Computed values

## BiPt9Sc2 [P4/mmm], substitutional Co impurity at the Pt site (Co_Pt) (site 3 of 4), 1 in 18
PBEsol+DMFT results
largest lasting moment of a d shell in the paramagnet: 1.511 μB
largest instantaneous moment of a d shell: 1.828 μB

## Cu2InIrSc4 [R-3m]
PET-OMat-S (machine-learned potential) results
remark: without LO-TO splitting
highest zone-center phonon: 241 cm⁻¹

## Mo9W2 [C2/m], (100) slab, 9.6 Å film
SOGGA results
density of states within about 0.2 eV of the Fermi level: 0.843 states/eV per atom

## H3CuZnO3Cl [P21/m], neutral H vacancy (site 1 of 2), 36-atom cell
r2SCAN results
net spin moment of the cell: 3 μB
largest spin moment on one atom: 0.691 μB

## Ca2RhPdSn4 [Amm2], Ag substituting for Rh, 1 in 4
r2SCAN results
density of states within about 0.4 eV of the Fermi level: 0.352 states/eV per atom

## SSe2Te2Zn5 [Cm]
r2SCAN results
formation energy: -0.73 eV per atom

## HgK2Se4Sn [I-42m]
r2SCAN results
formation energy: -0.87 eV per atom

## AlGaGe [F-43m], (110) slab, 8.8 Å film
PBEsol results
surface energy: 0.75 J/m²

## C4Hf3Zr [Pm-3m], neutral C-site vacancy (V_C) (next to 4 Hf and 2 Zr), 32-atom cell
r2SCAN+SOC results
density of states within about 0.4 eV of the Fermi level: 0.174 states/eV per atom

## Nb2WReSe8 [Pmm2], neutral Re-on-Se antisite (site 4 of 4), 24-atom cell, from the pure elements
r2SCAN+rVV10 results
remark: doubtful
formation energy: 4.64 eV

## CaNi5 [P6/mmm]
r2SCAN+rVV10 results
density of states within about 0.4 eV of the Fermi level: 1.040 states/eV per atom
spin polarisation near the Fermi level: -65.57 %
largest spin moment on one atom: 0.609 μB

## CGe3Si3Sn [Pmm2], substitutional B impurity at the C site (B_C), 1 in 4
PBEsol results
substitution energy: -0.96 eV

## AuBaMg [P4/nmm], (101) slab, 11.9 Å film
vdW-DF3-opt1 results
work function: 3.50 eV

## N7Ta3W4 [P-6m2], substitutional Sn impurity at the W site (Sn_W) (site 1 of 2), 8.33% Sn
v2-sregTM results
density of states within about 0.4 eV of the Fermi level: 0.306 states/eV per atom

## Sc2InAlN4 [P4mm]
r2SCAN+D3(BJ) results
hole mass (harmonic mean over directions): 0.604 m_e

## AsP3Si2Zn2 [C2], substitutional S impurity at the As site (S_As), 1 in 4
HSE06 results
remark: doubtful: it includes the strain energy of another functional's geometry
substitution energy: 0.72 eV

## Be2SeTe [I-42d], (110) surface, 7.6 Å film
PBEsol+D3 results
remark: doubtful: it includes the strain energy of another functional's geometry
surface energy: 0.73 J/m²

## Ir4Mo5Rh [P4/mmm]
PBEsol+DMFT results
largest lasting moment of a d shell in the paramagnet: 0.100 μB
largest instantaneous moment of a d shell: 1.766 μB
mass enhancement of the quasiparticles: 1.085

## Sb2Se3Te2 [C2/m]
SevenNet-l3i5+D3(BJ) (machine-learned potential) results
remark: doubtful: it relaxed to a cell whose proportions differ from the given one's by over 8%
bulk modulus: 15 GPa

## As2BaMg2O8 [R-3], substitutional Sn impurity at the As site (Sn_As), 1 in 8
N12 results
net spin moment of the cell: 1 μB
largest spin moment on one atom: 0.546 μB

## Ag3AsS4 [Pmn21], Cu substituting for As, 1 in 4
r2SCAN results
substitution energy: 1.93 eV

## Au4MgScZn2 [R-3m], neutral Mg-on-Zn antisite defect (Mg_Zn), 32-atom cell
PBEsol results
density of states within about 0.4 eV of the Fermi level: 0.348 states/eV per atom

## Ge2TiZr2 [P4/mbm], (101) slab, 11.6 Å film
PBEsol results
density of states within about 0.2 eV of the Fermi level: 1.015 states/eV per atom

## Ca3Cu7Ga2 [C2/m], substitutional Si impurity at the Ga site (Si_Ga), 1 in 6
r2SCAN results
lattice constant a: 9.121 Å
lattice constant b: 5.274 Å
lattice constant c: 8.733 Å
mean distance from the doped site to its 6 nearest neighbours: 2.455 Å
change in volume per atom: -0.348 %